DFT results

With transition-state theory on ωB97M-V//r²SCAN+rVV10, we obtain for the reaction Ge2H6(g) + H* → GeH3* + GeH4(g) (exchange with a surface group; the molecule's Ge atom gives one of its own H atoms to the leaving group, and takes the surface's) at a surface Si atom on H-covered Si(001)-2×1, strained by −1.5% in its plane (2.29 nm² cell) (remark: not checked against measurements) a log rate (base 10, s⁻¹ per free site) with the gas at 1 Torr as the initial state, at 400 °C of -8.5, a log rate (base 10, s⁻¹ per free site) with the gas at 1 Torr as the initial state, at 600 °C of -5.8, a log rate (base 10, s⁻¹ per free site) with the gas at 1 Torr as the initial state, at 800 °C of -4.1, a log rate (base 10, s⁻¹ per free site) with the gas at 1 Torr as the initial state, at 1000 °C of -3.0, a common logarithm of the rate constant in s⁻¹ for the adsorbed reactant to cross the barrier at 400 °C of -0.5 and a common logarithm of the rate constant in s⁻¹ for the adsorbed reactant to cross the barrier at 600 °C of 2.7.